Computed values

We ran DFT (PBEsol) on Ni2 S1 Se1 (space group P-6m2, hexagonal) and found that its incompressibility is 148 GPa.
When a (100) slab of rutile VO2 (space group P42/mnm, tetragonal) (t_film = 4.6 Å) is calculated with DFT-LDA (remark: doubtful), the workfunction is 5.63 eV. Experiment gives VO2 (P21/c) a work function of 4.81 eV.
We ran revPBE+D3(BJ) on a (010) slab of Ba2 Bi3 (space group Immm, orthorhombic) (t_film = 11.7 Å) and found that its workfunction is 3.57 eV.
We ran DFT (PBEsol) on Fe1 Ni1 Pt2 (space group Pmmm, orthorhombic) and found that its calculated band gap Eg is 0.00 eV.